Calculated properties

Formula; System; Functional; Remark; Result
NH2NH(ads) on F-precovered Mo(110) with an F areal density of 10.7 × 10^14 cm⁻²; slab area 1.12 × 10⁻¹⁴ cm² per cell; optB88-vdW//rev-vdW-DF2; "the same calculation in rev-vdW-DF2 missed its lab check on clean surfaces; the layer has a lower arrangement that the search missed"; "energy of formation from NH3(g) and H2(g) -0.39 eV; change in adsorption energy relative to the clean surface (positive = weaker binding) 0.01 eV"
Ru(CH3CH) on the (10-11) surface of ruthenium; -; optB88-vdW//rev-vdW-DF2; the same calculation in rev-vdW-DF2 missed its lab check; formation energy w.r.t. Ru(s) + CH4(g) + H2(g) 1.82 eV
substitutional F at the O site in low-density amorphous InGaZnO4 (ρ = 5.24 g/cm³); for EF at the conduction band minimum and ½F2 and ½O2 reservoirs, at the oxygen site formerly bound to zinc at 1.86 and 1.89 Å and indium at 2.05 Å; DFT-r2SCAN; "a learned potential made the glass; not checked against measurements; one site in one model; in a larger cell the conduction band may take its electrons; includes a lasting rearrangement of the glass"; E_form, charge state -1 0.48 eV
Rh(CH2CHCH2)2 on the (211) surface of rhodium; -; RPBE//rev-vdW-DF2; the same calculation in rev-vdW-DF2 missed its lab check; formation energy w.r.t. Rh(s) + CH4(g) + H2(g) 5.97 eV
Ir(acac) adsorbed on Ir(111); acac: acetylacetonate; optB88-vdW//rev-vdW-DF2; the same calculation in rev-vdW-DF2 missed its lab check; formation energy w.r.t. Ir(s) + CH4(g) + H2O(g) + H2(g) 5.30 eV
SiI2CH2CHCH2 adsorbed on the Si-terminated CoSi2(111) surface; -; RPBE//rev-vdW-DF2; the same calculation in rev-vdW-DF2 missed its lab check; ΔE_form (ref. CH4(g), SiH4(g), HI(g), H2(g)) 1.85 eV